Computed values

According to r²SCAN+rVV10, Sr2GeVO6 (P-3m1, #164) (remark: doubtful) has an electron band mass of 4.89 m_e.

At the DFT (PBEsol) level, CuAu-type In0.5Ga0.5P (-0.75% uniaxial strain parallel to [110]) shows a strain energy per atom of 0.305 meV atom⁻¹ and an axial stress under uniaxial loading (tensile positive) of -0.534 GPa.